Simulation summary

According to DFT (r2SCAN), Zn_{In} (site 1 of 3) in monoclinic In6GaSb7 (C2/m) (site fraction 1/18) (remark: doubtful: a label or description may not fit the structure that was computed) has a mean distance from the doped site to its 6 nearest neighbours of 2.958 Å.